First-principles data

According to DFT (PBEsol), CaCd5P4 [#164] has a density of states within about 0.2 eV of the Fermi energy of 0.098 states/eV per atom.
According to r2SCAN meta-GGA, LaCuAlSi2 [#119] has a density of states within about 0.2 eV of the Fermi energy of 0.398 states/eV per atom, an isotropically averaged Drude plasma energy of 4.791 eV, a basal-plane Drude plasma energy ħω_p of 3.761 eV, an unscreened plasma frequency along c of 6.370 eV, a ⟨ρλ⟩ (orientational average) of 14.41 10⁻¹⁶ Ω m² and a basal-plane ρλ of 22.73 10⁻¹⁶ Ω m².
According to vdW-DF-cx, Nb2PtAl3 [#156] has a density of states within about 0.2 eV of the Fermi energy of 0.716 states/eV per atom.
According to HSE06 hybrid DFT, MoSi2-type Au2Al [#139] ((001) in-plane biaxial strain of +0.5%) has a density of states within about 0.2 eV of the Fermi energy of 0.212 states/eV per atom, an average electron speed at the Fermi level of 12.96 10⁵ m/s, a ΔE vs. the undeformed cell of 0.486 meV atom⁻¹ and a mean in-plane stress σ∥ (positive = tensile) of 0.852 GPa.
According to DFT-LDA, TaMoCuPt [#47] has a density of states within about 0.2 eV of the Fermi energy of 0.924 states/eV per atom and an average electron speed at the Fermi level of 3.865 10⁵ m/s.
According to HSE06 hybrid DFT, CaRuRhP2 [#119] (with the lattice vectors of SrRuRhP2) has a density of states within about 0.2 eV of the Fermi energy of 0.252 states/eV per atom.
At the TM level, Ti2PdN [R-3m] shows a density of states within about 0.2 eV of the Fermi energy of 0.582 states/eV per atom and an average electron speed at the Fermi level of 3.200 10⁵ m/s.
At the DFT (PBEsol) level, Pd3Si2 [P-3m1] shows a density of states within about 0.2 eV of the Fermi energy of 0.493 states/eV per atom, an arithmetic mean of the Voigt and Reuss shear moduli of 33.58 GPa, a Young's modulus (Voigt–Reuss–Hill average) of 94.54 GPa, a C11 of 236.4 GPa, a C12 of 142.8 GPa and a C13 of 143.9 GPa.
According to HSE12+SOC, TiMoGe [I4/mmm] has a density of states within about 0.2 eV of the Fermi energy of 0.461 states/eV per atom.
According to LDA (VWN), PtI2Br2 [P2/m] has a density of states within about 0.2 eV of the Fermi energy of 0.668 states/eV per atom.
According to DFT (PBEsol), B2 MnZn [Pm-3m] has a density of states within about 0.2 eV of the Fermi energy of 0.563 states/eV per atom, an average electron speed at the Fermi level of 2.927 10⁵ m/s, a spin polarisation near the Fermi level of -50.23 % and a largest single-site spin moment (m_max) of 2.790 Bohr magnetons. In experiments on Mn0.50Zn0.50 (alloy, β1, CsCl type, Pm-3m), the ordered moment is 3.4 μB (for Mn, canted, total Mn moment, neutron diffraction).
According to r2SCAN+rVV10, B19 TiAu [#51] (+1.5% biaxial (001) strain at constant perpendicular cell length) (remark: doubtful: the average over energy may be far from the value at the Fermi level itself, and can even change the other way) has a density of states within about 0.2 eV of the Fermi energy of 0.752 states/eV per atom.
According to HSE06 hybrid DFT, Sc6TaSbO2 [#225] has a density of states within about 0.2 eV of the Fermi energy of 1.015 states/eV per atom.
According to WC, Nb3Mo3CuAl [#146] has a density of states within about 0.2 eV of the Fermi energy of 1.104 states/eV per atom.
At the r2SCAN+rVV10 level, Al3Ni2 [#71] ((100) in-plane biaxial strain of -2%) shows a density of states within about 0.2 eV of the Fermi energy of 0.404 states/eV per atom, a ΔE vs. the undeformed cell of 8.677 meV atom⁻¹ and a mean in-plane stress σ∥ (positive = tensile) of -5.523 GPa.
According to PBEsol+SOC, NbW2Pt3 [#123] has a density of states within about 0.2 eV of the Fermi energy of 0.717 states/eV per atom.